Calculated properties

compound & symmetry & case & functional & remark & result & expt. \\
\hline
Zr3Ta2N4 & P63/mmc & (20-21) surface & r2SCAN meta-GGA & - & surface formation energy 2.50 J m-2 & - \\
tetragonal NdCo9Si4 & I4/mcm, No. 140 & - & r2SCAN meta-GGA & - & shear modulus 79 GPa; Young's modulus 209 GPa & - \\
Ag$_{2}$Ba$_{3}$O$_{2}$ & Pnma, No. 62 & - & r²SCAN+rVV10 & - & volume per atom 30.6 Å³/atom & - \\
ZnIn2SiP4 & I-42m & (211) surface & r²SCAN+rVV10 & - & surface formation energy 1.01 J m-2 & - \\
Al$_{4}$Zn (11$\bar{2}$0) surface & R$\bar{3}$m, No. 166 & - & the study of adsorption in HSE06 (starting from r²SCAN's structures) & - & hybrid-DFT (HSE06) adsorption energy for *O -1.36 eV & - \\
SnIrMn & F$\bar{4}$3m, No. 216 & - & r2SCAN meta-GGA & - & largest local moment 3.90 Bohr magnetons; magnetic polarization J 0.00 T; abs(P(E$_{F}$)) 0.00 %; E(lowest non-FM order) − E(FM) -175 meV per magnetic atom & - \\
Hf$_{2}$CsN$_{3}$ & P$\bar{3}$m1, No. 164 & - & HSE06 hybrid DFT & - & calculated electronic band gap 2.05 eV & - \\
NaPtGa2 & Pnma & (001) surface & r²SCAN+rVV10 & - & work function φ 3.41 eV & - \\
rock-salt ZrC & - & - & r2SCAN meta-GGA & - & bulk modulus B 231 GPa & bulk modulus = 206 GPa (298 K) \\
LaAsS & Pnma, No. 62 & - & r²SCANh & - & calculated electronic band gap 0.87 eV & - \\
MgAc$_{2}$SiN$_{4}$ & P2$_{1}$/m, No. 11 & - & r2SCAN meta-GGA & - & shear modulus 63 GPa; Young's modulus 160 GPa & - \\
Ba3ScRuSbO4 & P4/nmm & (001) surface & r²SCAN+rVV10 & - & surface formation energy 0.60 J m-2 & - \\
CrVO4-type VPO4 & Cmcm & - & r2SCAN meta-GGA & - & shear modulus 70 GPa; Young's modulus 175 GPa & - \\
TlZr$_{5}$C$_{4}$Sb & R3m, No. 160 & - & r2SCAN meta-GGA & - & E$_{f}$ -0.83 eV atom⁻¹ & - \\
Dy4Zn3Al3As9 & P-3m1 & - & r2SCAN meta-GGA & 4f moments left out & magnetization M 0.00 Bohr magnetons per atom & - \\
DyTlSe$_{2}$ & R$\bar{3}$m, No. 166 & - & HSE06+D3 & - & E$_{f}$ -1.57 eV atom⁻¹ & - \\
Ga$_{3}$NiYGe & I4mm, No. 107 & - & r2SCAN meta-GGA & - & shear modulus 43 GPa; Young's modulus 113 GPa & - \\
Al$_{9}$Co$_{2}$Ac (11$\bar{2}$0) surface & P6/mmm, No. 191 & non-spin-polarized & r2SCAN meta-GGA & - & work function φ 4.11 eV & - \\
Ca$_{20}$Si$_{8}$O$_{42}$C$_{3}$ & P1, No. 1 & - & HSE06 hybrid DFT & - & calculated smallest valence-to-conduction band separation at the same k-point 4.92 eV & - \\
Cd$_{2}$Na$_{3}$SbO$_{6}$ & C2/m, No. 12 & $\mathrm{H_{i}}$ center & a hydrogen-like model (on r²SCAN's band mass) & a hydrogen-like estimate & DD-RSH-CAM donor ionization energy of interstitial hydrogen (level below E$_{C}$) 0.04 eV; depth of the deepest CTL from the closest band edge (DD-RSH-CAM functional) 0.04 eV & - \\
InTe3 & Cmcm & - & r²SCAN+rVV10 & - & magnetization M 0.00 Bohr magnetons per atom & - \\
IrPt$_{5}$CsTe$_{2}$S$_{10}$ & P2/m, No. 10 & - & r²SCAN+rVV10 & - & E$_{f}$ -0.52 eV atom⁻¹ & - \\
Sc$_{4}$GeSi$_{2}$Te (010) surface & Cmcm, No. 63 & - & r²SCAN+rVV10 & - & work function φ 3.81 eV & - \\
CoNb11As4Te12 & Pm & - & r2SCAN meta-GGA & the magnetic order is undecided & largest local moment 1.80 Bohr magnetons; magnetic polarization J 0.04 T; abs(P(E$_{F}$)) 10 %; E(lowest non-FM order) − E(FM) 3 meV per magnetic atom & - \\
Ag2Au3Sc5O10 & C2/m & - & HSE06 hybrid DFT & - & calculated smallest valence-to-conduction band separation at the same k-point 3.34 eV; calculated SOC-corrected band gap 2.95 eV & - \\
PtPd$_{2}$Rh$_{4}$ & R3m, No. 160 & - & r2SCAN meta-GGA & the magnetic order is undecided & magnetization M 0.00 Bohr magnetons per atom & - \\
Ga15SbAs16 & I-43m & - & r2SCAN meta-GGA & - & magnetization M 0.00 Bohr magnetons per atom & - \\
Cu$_{2}$LiKSi$_{4}$O$_{12}$ & C2/m, No. 12 & - & HSEsol & - & E$_{f}$ -2.23 eV atom⁻¹ & - \\
IrOs$_{4}$Ta$_{2}$GeB$_{2}$ (311) surface & P4/mbm, No. 127 & - & r2SCAN meta-GGA & - & work function φ 4.86 eV & - \\
AsP$_{3}$S$_{6}$ & Pc, No. 7 & element: H & the filling of voids (r²SCAN+rVV10) & - & number of H atoms inserted per formula unit 1 & - \\
InPd$_{2}$Lu$_{2}$ & P4/mbm, No. 127 & - & r2SCAN meta-GGA & - & bulk modulus B 101 GPa & - \\
Hf$_{2}$Cs$_{2}$O$_{5}$ & C2/m, No. 12 & - & r²SCAN+rVV10 & - & magnetization M 0.00 Bohr magnetons per atom & - \\